{"compound": "amorphous InGaZnO4 quenched at 3 K/ps", "system": "Ga atom (bonded to 5 O; 3.39 Å from the defect) at an O vacancy (charge 0; the missing O was bonded to 1 Ga and 2 Zn; nearest metals Ga at 1.4 Å, Zn at 1.8 Å, Zn at 1.9 Å, Ga at 2.9 Å and Ga at 3.0 Å)", "method": "r²SCAN", "remark": "not checked against measurements; a learned potential made the glass; with the core hole its sign may differ", "initial-state Ga 1s core-level binding energy shift relative to the Ga average in the defect-free film [eV]": -0.10, "defect-induced initial-state shift in the Ga 1s binding energy of the same atom [eV]": -0.35}